{"formula": "orthorhombic PtRh₃", "sg": "Pmm2, #25", "xc": "PET-OMAD-S (machine-learned potential)", "formation energy per atom [eV atom⁻¹]": 0.0}
{"formula": "tetragonal LaNiP", "sg": "I4₁md, #109", "xc": "HSE06 hybrid DFT", "formation energy per atom [eV atom⁻¹]": -1.3}
{"formula": "orthorhombic HfPbO₄", "sg": "Pmmm, #47", "xc": "DFT-LDA", "remark": "doubtful: it includes the strain energy of another functional's geometry", "formation energy per atom [eV atom⁻¹]": -2.5}
{"formula": "cubic ordered NaBr₀.₇₅I₀.₂₅", "sg": "Pm3̄m, #221", "xc": "r2SCAN meta-GGA", "formation energy per atom [eV atom⁻¹]": -1.8}